## In on Hf's site near the interface of amorphous HfO2 on amorphous InGa3Zn2O8, 2.2 Å into the amorphous HfO2 from interface 2, at a site bonded to 6 O
TASK results
remark: one site in one model; the glass itself may hold the carrier; involves a charge at which the stack's own anions bond to each other; the same calculation in HSE06 missed its lab check
transition level above valence band of amorphous InGa3Zn2O8 (+1/-1): 0.11 eV

## surface reaction CH₃CH₂OH(ad) → CH₃CHOH(ad) + H(ad) on ethylbenzene-modified Mo(110) (1.7 molecules nm⁻²), 1.75 nm² cell, PhEt: ethylbenzene
RPBE//rev-vdW-DF2 results
remark: the search may have missed a lower arrangement of the layer
reverse activation barrier from the separately adsorbed products: 1.03 eV

## bare Ta(110), surface Ta atom (bonded to H and 10 Ta, and to C of the adsorbate; level with the adsorbate-free surface's top heavy atom; one of 3 alike) beside the adsorbed product of the step AlMe2* → AlMe* + Me* (earlier: AlMe3 monomer dissociates at its bond to Me), coverage 0.81 per nm²
r²SCAN ΔSCF on r²SCAN+rVV10 geometries results
remark: its lab check passed, but had no case like this; the product may have lower forms
core-level Ta 4f7/2 binding energy (from the Fermi level, calibrated to one measured line): 22.04 eV
core-level Ta 4f7/2 binding-energy shift (relative to the substrate's own line): 0.47 eV
initial-state part of the Ta 4f7/2 shift (relative to the substrate's own line): 0.58 eV
final-state (screening) part of the Ta 4f7/2 shift (relative to the substrate's own line): -0.11 eV

## rutile GeO₂ [No. 136], substitutional vanadium on the germanium site, total magnetic moment 1 μB for q = 0 and 2 μB for q = -1
HISS results
remark: such values missed their lab check
vertical emission energy if radiative (electron capture at charge 0): 1.18 eV
vertical photoionization energy (electron release from charge -1): 3.16 eV
vertical emission energy if radiative (hole capture at charge -1): 1.88 eV
vertical photoionization energy (hole release from charge 0): 3.85 eV

## one H atom captured in an O vacancy in a-InAlZnO_x (In:Al:Zn = 3:1:2), 12 potential electron traps sampled, Fermi level at the conduction band bottom
DD-PBE0 results
remark: a learned potential made the glass; not checked against measurements
share of sites whose stable charge is +1: 100 %

## [Hf(H₂PO₄)₂(H₂O)₆]2+ in water, dodecahedral, singlet, ligand bound by 2 phosphoryl O, protonated at phosphoryl O ×4; ligand, in any protonation state: phosphate
B3LYP-D4/C-PCM with no outer waters results
O-H bond length of the most positive H: 0.972 Å
zero-point energy: 600.9 kJ/mol
coordination number of Hf: 8

## amorphous ternary oxide containing indium and zinc in a mole ratio of 1 to 3, Zn atom (bonded to 4 O; 3.42 Å from the defect) at an O vacancy holding two H (charge +2; as one H on metal and a hydroxyl; the missing O was bonded to 1 In and 3 Zn; nearest metals In at 1.9 Å, Zn at 2.2 Å, Zn at 2.2 Å, Zn at 2.3 Å and In at 3.3 Å)
LAK on r²SCAN geometries results
remark: such values missed their lab check; a learned potential made the glass
quadrupole coupling C_Q of ⁶⁷Zn: 15.6 MHz

## CdMg₃Te₄ [No. 215], substitutional boron on the tellurium site, ordered phase of the alloy
DD-RSH-CAM results
distance from the B atom to its nearest neighbour, Te (charge +5): 2.19 Å
displacement of the B atom from the lattice site (charge +5): 3.33 Å
distance from the B atom to its nearest neighbour, Te (charge +4): 2.28 Å
displacement of the B atom from the lattice site (charge +4): 2.94 Å
distance from the B atom to its nearest neighbour, Te (charge +3): 2.20 Å
displacement of the B atom from the lattice site (charge +3): 2.88 Å

## gas-phase ion-pair formation e⁻ + GeH(OMe)3 → Ge(OMe)3⁺ + H⁻ + e⁻
CCSD(T)//ωB97X-D3(BJ) results
remark: not checked against measurements
thermochemical threshold energy at 0 K: 9.82 eV

## additional F atom in a-Ta₅₀C₂₅N₂₅, ensemble average over cells, tunneling effects ignored
r²SCAN + harmonic transition-state theory results
remark: not checked against measurements; a site's energy may be too low, if the glass itself settled; a most stable site has a host atom moved to another place, and a lower one may have been missed; an unconverged hop may be higher; the glass itself settled at a site, which makes this unsure; for H in metallic glasses such barriers are mostly above the measured ones; a learned potential made the glass; may be off by several orders of magnitude
log10 of the diffusivity in m²/s (25 °C): -53.6
log10 of the diffusivity in m²/s (100 °C): -44.2
log10 of the diffusivity in m²/s (400 °C): -27.6

## aqueous-phase scission of the aluminum–oxygen bond in AlCl₂(H₂O)-OAl(OH)₂(H₂O) (a molecular model for Al₂O₃) by the HF₂⁻ ion, extra explicit waters: 3, etchant: 1 M, path: new group binds to the metal first
ωB97M-V/SMD//B3LYP-D4 results
remark: this method missed its lab check; includes the metal's uptake of water; the metal may hold too few waters; forms with a further bridge, which can be much lower, were left out
electronic energy of the product complex relative to the separated reactants: -150.6 kJ/mol

## hydroxylated wurtzite ZnO(0001) with a bridging OH density of 5.6 × 10¹⁴ cm⁻², C atom (in CH3; bonded to 3 H, and to Zn of the surface) of reacted AlMe3 (split into C2H6Al (on O) and CH3 (on Zn)), surface concentration Γ = 0.92 nm⁻²
HSE06 ΔSCF on r²SCAN+rVV10 geometries results
remark: its lab check passed, but had no case like this; the slab has an unscreened polarization field; the slab's own field lowers the top's lines by roughly 0.2 eV against the substrate's; other products may be lower
core-level C 1s binding energy (from the vacuum level of the adsorbate-free surface, calibrated to one measured line): 286.33 eV